First-principles data

DFT (PBEsol) gives LaAuAl₃ [I4mm, tetragonal] a room-temperature resistivity of 14.5 μΩ·cm.
r2SCAN meta-GGA gives TlNbWO₆ [R3m, rhombohedral] a total magnetic moment per atom of 0.00 μB/atom.
r2SCAN+rVV10 predicts that InBi [I4/mmm] has a ρ_calc of 9.07 g/cc, a cohesion energy of 2.53 eV atom⁻¹ and a density of states at the Fermi level of 0.486 per eV per atom.
vdW-DF3-opt2 predicts that CaMg₂N₂ [P3̄m1, trigonal] has a ΔH_f of -0.99 eV atom⁻¹.
r2SCAN with independent particles and r2SCAN's gap, where absorption reaches 1 per μm predicts that SrNbO2N [Ima2] has a photon energy at which the absorption coefficient reaches 1 μm⁻¹ of 2.34 eV.
HSE06 hybrid DFT predicts that half-Heusler LiZnAs [F-43m] has a calculated smallest direct band-gap energy E_g,dir of 1.66 eV. In the lab, LiZnAs (F-43m) shows a band gap of 1.5 eV (direct).
r2SCAN meta-GGA predicts that KNaPb₂O₃ [C2, monoclinic] has an average volume per atom of 19.4 Å3/atom.
r2SCAN+rVV10 gives Rb₂SeI₂Br₄ [I4/m, tetragonal] a ρ_calc of 4.35 g/cc, an E_compound − E_competing phases of 21 meV per atom and a cohesion energy of 2.42 eV atom⁻¹.